Simulation summary

* HgMg4Se2Te3 [R3m]: HISS average volume per atom 31 A^3/atom
* LiRhSe2 [R-3m]: PET-OMAD-S (machine-learned potential) formation energy per atom -0.7 eV per atom
* Mg3SSe2 [Immm]: DFT-HSE06 computed E_gap 2.9 eV
* SnAs2O6F2 [P-3m1]: r2SCAN+D3(BJ) (remark: doubtful: two programs disagree under rVV10) computed E_gap 3.0 eV
* TiPtSi [Pnma]: PET-OMAD-S (machine-learned potential) shear modulus (VRH average) 89.68 GPa, Hill-averaged Young's modulus 232.0 GPa, Voigt-Reuss-Hill Poisson ratio ν_VRH 0.293, aggregate compressional wave velocity V_P 5.450 km s⁻¹, v_t (polycrystal) 2.948 km s⁻¹, elastic Debye temperature θ_D 401.3 K
* Mo3Al2Si4 [C2]: vdW-DF3-opt1 D(E) averaged from about 0.2 eV below to about 0.2 eV above E_F 0.497 states/eV per atom
* CrPt2 [Immm]: DFT-HSE06 (remark: not the ground state; doubtful) average volume per atom 14 A^3/atom
* Ir2ZnGa [P4/mmm]: MACE-MPA-0 (machine-learned potential) average volume per atom 14 A^3/atom
* Ba2SrB2O6 [C2/m]: DFT-PBEsol lowest zone-centre optic mode frequency (negative when imaginary) 80.80 1/cm
* zinc-blende GaSb [F-43m]: DFT (LDA) average volume per atom 28 A^3/atom
* Ti5AgAl4 [P4/mmm]: DFT-r2SCAN calculated density 4.672 g/cm³, average nearest-neighbor distance 2.806 angstrom, a 2.814 angstrom, lattice constant c 20.44 angstrom, average nearest-neighbor distance at the 12-coordinate Ag site 2.888 angstrom
* LiPd2Au9 [P-3m1]: HISS average volume per atom 17 A^3/atom